Calculated properties

Crystal	System	Method	Remark	Deformation energy of the surface [eV]	Deformation energy of the adsorbate [eV]	Interaction energy of the deformed adsorbate and surface [eV]	Nonlocal dispersion term of the adsorption energy [eV]	Zero-point energy change on adsorption [eV]	Highest harmonic wavenumber of the adsorbate [cm-1]
H₂Se on trimethylsilylated α-cristobalite SiO₂(101) (2.4 OSiMe3 and 2.4 OH per nm²)	molecular adsorption, coverage 0.61 nm⁻²	r2SCAN+rVV10	one of several forms of this termination	0.11	0.00	-0.55	-0.22	0.06	2412